formula  space group  lab value  method  calculated band gap [eV]
modified-fluorite RuO2  -  RuO2 (rutile, P42/mnm): band gap = 0 eV (metallic, no gap)  rev-vdW-DF2  0.0
Au1 Cu1 Zn1  P3m1  -  HSEsol  0.0